Simulation summary

With DFT (PBEsol), we obtain for ordered Cd₀.₅Mg₀.₅O (#36) a Debye characteristic temperature from elastic data of 366.5 K. Calculations on Al₂NbZr₃C₂ (#156) (+2% biaxial strain in the (0001) plane, other dimensions held) with BEEF-vdW yield a DOS near E_F (about ±0.2 eV) of 0.394 states/eV per atom, a strain energy per atom of 12.77 meV per atom and a ⟨σ_∥⟩ (tension positive) of 5.938 GPa. With DSH, we obtain for C₂H₆Cl₅TaSe (#36) a calculated minimum vertical band gap of 4.686 eV. Calculations on PuB6 (P4/mmm) with DFT (PBEsol) yield a K_0 of 177 GPa. With SCAN, we obtain for K₃AsP₂ (#15) (remark: doubtful) a hole effective mass (harmonic mean over directions) of 2.313 m_0. With DFT-LDA, we obtain for TaSiCSn (#25) (on the lattice of PbSiCSn) (remark: doubtful) a DOS near E_F (about ±0.2 eV) of 0.882 states/eV per atom. Calculations on BaNi4O8 (R-3m) with r2SCAN-L yield a DOS near E_F (about ±0.4 eV) of 0.523 states/eV per atom, a spin polarization near the Fermi level of 48.30 % and a largest single-site spin moment (m_max) of 1.304 μB. With rev-vdW-DF2, we obtain for C2Br4 (P21/c) (at 2 GPa) a V/N of 22.9 Å³ per atom. Calculations on IrNi6Ag (P4/mmm) with SevenNet-0 (machine-learned potential) (remark: without LO-TO splitting) yield a highest-frequency Γ mode without LO–TO splitting of 253 1/cm. Calculations on Cu₃Sr (#166) with PET-OMat-S (machine-learned potential) yield a C44 of 12.18 GPa, a polycrystalline Poisson's ratio ν (Hill average) of 0.314, a longitudinal sound speed in the polycrystalline material of 3.807 km s⁻¹, a transverse sound velocity v_t of the polycrystalline aggregate of 1.983 km s⁻¹ and a Debye characteristic temperature from elastic data of 243.3 K. With PBEsol+SOC, we obtain for CeLuK2F8 (P4/mmm) a largest single-site spin moment (m_max) of 0.911 μB and a maximum absolute local orbital moment of 1.013 μB. With r2SCAN meta-GGA, we obtain for zinc tantalate (#5) (remark: doubtful) a hole effective mass (harmonic mean over directions) of 1.984 m_0.